Calculated properties

With transition-state theory on ωB97M-V//r2SCAN+rVV10, we obtain for W(CO)6 adsorbed on a full inhibitor layer of (dimethylamino)trimethylsilane (bound by SiMe3(NMe2) + H* → SiC3H9* + C2H7N; 2.8 per nm²) on amorphous SiO2 with 4.1 OH per 100 Å² of surface (1.45 nm² cell) (remark: not checked against measurements; one patch of a glass that a learned potential made; the slab has a lower form; with estimated vibrations) an Arrhenius activation energy Ea,des for desorption of the intact molecule, T = 250 °C of 0.49 eV, a lg(k_des/s⁻¹), molecular desorption, T = 150 °C of 10.6, a lg(k_des/s⁻¹), molecular desorption, T = 250 °C of 11.8 and a lg(k_des/s⁻¹), molecular desorption, T = 350 °C of 12.5. Calculations on dimethylbis(methylcyclopentadienyl)hafnium adsorbed on β-Si3N4(0001) with 6.0 OH and 6.0 NH per nm² (1.50 nm² cell) with transition-state theory on r2SCAN+rVV10 (remark: not checked against measurements; the slab has a lower form) yield an Arrhenius activation energy Ea,des for desorption of the intact molecule, T = 250 °C of 0.68 eV, a log10 of the pre-exponential factor for molecular desorption in s⁻¹ at 250 °C of 18.0, a lg(k_des/s⁻¹), molecular desorption, T = 150 °C of 9.8, a lg(k_des/s⁻¹), molecular desorption, T = 250 °C of 11.4, a lg(k_des/s⁻¹), molecular desorption, T = 350 °C of 12.4 and a lg(k_des/s⁻¹), molecular desorption, T = 450 °C of 13.1. With transition-state theory on optB88-vdW//r2SCAN+rVV10, we obtain for Mo(CO)6 adsorbed on a full inhibitor layer of methanesulfonic acid (bound by MeSO3H → CH3SO3* + ½ H2; 5.9 per nm²), less one molecule per cell, on bare Mo(110) (1.54 nm² cell) (remark: not checked against measurements; the reference layer relaxed to a lower form; with estimated vibrations) an Arrhenius activation energy Ea,des for desorption of the intact molecule, T = 250 °C of 0.49 eV, a lg(k_des/s⁻¹), molecular desorption, T = 150 °C of 10.6, a lg(k_des/s⁻¹), molecular desorption, T = 250 °C of 11.7 and a lg(k_des/s⁻¹), molecular desorption, T = 350 °C of 12.5. With transition-state theory on optB88-vdW//r2SCAN+rVV10, we obtain for tricarbonyl(trimethylenemethane)ruthenium adsorbed on a full inhibitor layer of 1,2,4-triazole (bound by triazole → C2H3N3*; 3.8 per nm²) on clean (0001) facet of Ru (1.57 nm² cell) (remark: not checked against measurements; the adsorbed precursor has a lower state, perhaps behind a barrier; with estimated vibrations) an Arrhenius activation energy Ea,des for desorption of the intact molecule, T = 250 °C of 0.67 eV, a lg(k_des/s⁻¹), molecular desorption, T = 150 °C of 9.5, a lg(k_des/s⁻¹), molecular desorption, T = 250 °C of 11.1 and a lg(k_des/s⁻¹), molecular desorption, T = 350 °C of 12.1. With transition-state theory on r2SCAN+rVV10, we obtain for Mo(CO)6 adsorbed on a full inhibitor layer of benzotriazole (bound by benzotriazole + OH* → C6H4N3* + H2O; 3.6 per nm²) on amorphous Al2O3 with 7.2 OH per 100 Å² of surface (1.11 nm² cell) (remark: not checked against measurements; one patch of a glass that a learned potential made; the slab has a lower form; with estimated vibrations) an Arrhenius activation energy Ea,des for desorption of the intact molecule, T = 250 °C of 0.49 eV, a log10 of the pre-exponential factor for molecular desorption in s⁻¹ at 250 °C of 16.4, a lg(k_des/s⁻¹), molecular desorption, T = 150 °C of 10.5, a lg(k_des/s⁻¹), molecular desorption, T = 250 °C of 11.7 and a lg(k_des/s⁻¹), molecular desorption, T = 350 °C of 12.4. With transition-state theory on rev-vdW-DF2//r2SCAN+rVV10, we obtain for tetrakis(dimethylamido)hafnium adsorbed on a full inhibitor layer of trimethoxy(propyl)silane (bound by Si(nPr)(OMe)3 + H* → SiC5H13O2* + CH4O; 2.5 per nm²), less one molecule per cell, on amorphous HfO2 with 6.7 OH per 100 Å² of surface (1.19 nm² cell) (remark: not checked against measurements; one patch of a glass that a learned potential made; with estimated vibrations) an Arrhenius activation energy Ea,des for desorption of the intact molecule, T = 250 °C of 0.68 eV, a lg(k_des/s⁻¹), molecular desorption, T = 150 °C of 11.0 and a lg(k_des/s⁻¹), molecular desorption, T = 250 °C of 12.6. With transition-state theory on rev-vdW-DF2//r2SCAN+rVV10, we obtain for bis(ethylbenzene)molybdenum adsorbed on AlN(0001) with three NH2 and one NH3 per four surface Al atoms (1.00 nm² cell) (remark: not checked against measurements; a structure isn't fully relaxed; the polar slab has an unscreened field) an Arrhenius activation energy Ea,des for desorption of the intact molecule, T = 250 °C of 0.69 eV, a lg(k_des/s⁻¹), molecular desorption, T = 150 °C of 9.6, a lg(k_des/s⁻¹), molecular desorption, T = 250 °C of 11.2, a lg(k_des/s⁻¹), molecular desorption, T = 350 °C of 12.3 and a lg(k_des/s⁻¹), molecular desorption, T = 450 °C of 13.0. With transition-state theory on rev-vdW-DF2//r2SCAN+rVV10, we obtain for 3-hexyne adsorbed on OH-terminated a-WO3 (4.1 OH/nm²) as a model for tungsten native oxide (1.46 nm² cell) (remark: not checked against measurements; one patch of a glass that a learned potential made) an Arrhenius activation energy Ea,des for desorption of the intact molecule, T = 250 °C of 0.72 eV, a lg(k_des/s⁻¹), molecular desorption, T = 150 °C of 8.4, a lg(k_des/s⁻¹), molecular desorption, T = 250 °C of 10.0, a lg(k_des/s⁻¹), molecular desorption, T = 350 °C of 11.1 and a lg(k_des/s⁻¹), molecular desorption, T = 450 °C of 11.9. With transition-state theory on optB88-vdW//r2SCAN+rVV10, we obtain for HfI4 adsorbed on a full inhibitor layer of acetic acid (bound by AcOH → C2H3O2* + ½ H2; 6.7 per nm²), less one molecule per cell, on clean (111) facet of Cu (1.48 nm² cell) (remark: not checked against measurements; with estimated vibrations) an Arrhenius activation energy Ea,des for desorption of the intact molecule, T = 250 °C of 0.73 eV, a lg(k_des/s⁻¹), molecular desorption, T = 150 °C of 9.0, a lg(k_des/s⁻¹), molecular desorption, T = 250 °C of 10.7 and a lg(k_des/s⁻¹), molecular desorption, T = 350 °C of 11.9. With transition-state theory on r2SCAN+rVV10, we obtain for MoO2Cl2 adsorbed on a full inhibitor layer of bis(dimethylamino)dimethylsilane (bound by SiMe2(NMe2)2 → SiC4H12N* + C2H6N*; 1.3 per nm²), less one molecule per cell, on clean (110) facet of W (1.48 nm² cell) (remark: not checked against measurements; with estimated vibrations) an Arrhenius activation energy Ea,des for desorption of the intact molecule, T = 400 °C of 4.41 eV, a log10 of the pre-exponential factor for molecular desorption in s⁻¹ at 400 °C of 18.0, a lg(k_des/s⁻¹), molecular desorption, T = 250 °C of -24.6, a lg(k_des/s⁻¹), molecular desorption, T = 400 °C of -15.0 and a lg(k_des/s⁻¹), molecular desorption, T = 550 °C of -9.0. With transition-state theory on r2SCAN+rVV10, we obtain for WF6 adsorbed on a full inhibitor layer of butanethiol (bound by BuSH → C4H9S* + ½ H2; 5.6 per nm²), less one molecule per cell, on bare TiN(100) (1.78 nm² cell) (remark: not checked against measurements; it binds more strongly between the inhibitors; the reference layer relaxed to a lower form; with estimated vibrations) an Arrhenius activation energy Ea,des for desorption of the intact molecule, T = 400 °C of 0.47 eV, a log10 of the pre-exponential factor for molecular desorption in s⁻¹ at 400 °C of 15.5, a lg(k_des/s⁻¹), molecular desorption, T = 250 °C of 10.9, a lg(k_des/s⁻¹), molecular desorption, T = 400 °C of 12.0 and a lg(k_des/s⁻¹), molecular desorption, T = 550 °C of 12.6.